Calculated properties

Q: What does r2SCAN give for Va_Ni⁰ (site 1 of 5) in tetragonal VNi14Ge [P4/mmm] (32 atoms per supercell) (remark: doubtful)?
A: The average DOS within approximately ±0.4 eV of the Fermi level is 0.940 states/eV per atom, the spin polarization near EF is -60.02 %, the total magnetization of the cell is 11.56 μ_B and the largest atomic spin magnetic moment is 0.944 μ_B.

Q: What does HSE06 give for Vac_N⁰ (next to 4 Cr, 1 Ti and 1 Zr) in tetragonal CrTiZrN3 [I4mm] (30 atoms per supercell) (remark: doubtful)?
A: The total magnetization of the cell is 13.1 μ_B and the largest atomic spin magnetic moment is 3.207 μ_B.

Q: What does r2SCAN give for tetragonal Y3PdAg2 [P4/mmm]?
A: The lattice parameter along the a axis is 3.565 Å, the c-axis lattice parameter is 10.86 Å, the theoretical density is 7.087 g cm⁻³, the average nearest-neighbour interatomic distance is 3.084 Å and the shortest interatomic distance d_min is 3.047 Å.

Task: estimate the HSE06 result for the (110) tetragonal WMn2Ga surface [P4/mmm] (4.2 Å slab).
Answer: net spin moment 1.31 μB/atom

Task: estimate the vdW-DF2 result for Ar_i⁰ in tetragonal Sr2Ag3GaAl4 [P-4m2] (supercell size: 30 atoms, reference: pure elements) (remark: doubtful: it includes the strain energy of another functional's geometry).
Answer: E_f 5.04 eV

Q: What does PBEsol give for the (010) monoclinic Sc2PtSn surface [P2_1/m] (8.8 Å slab)?
A: The WF is 3.88 eV.

Q: What does r2SCAN give for rhombohedral BaSrZnAl [R3m]?
A: The lattice parameter along the a axis is 4.525 Å and the c-axis lattice parameter is 26.14 Å.

Task: estimate the PBEsol result for the (11-20) rhombohedral InNiO3 surface [R3c] (7.8 Å slab).
Answer: surface energy γ 1.15 J m⁻²

Q: What does PBEsol give for the (100) tetragonal La2ScGe2 surface [P4/mbm] (11.2 Å slab)?
A: The surface energy γ is 1.34 J m⁻².

Q: What does PBEsol give for Sn6B3O9Br2Cl [R3]?
A: The V/N is 18.5 Å³/atom.

Q: What does HSE06 give for hexagonal Ta2MoCrN4 [P-6m2]?
A: The average DOS within approximately ±0.2 eV of the Fermi level is 0.348 states/eV per atom.

Q: What does HSE06 give for the (110) tetragonal ordered CoGa0.75Al0.25 surface [P4/mmm] (10.0 Å slab)?
A: The theoretical E_gap is 0.00 eV.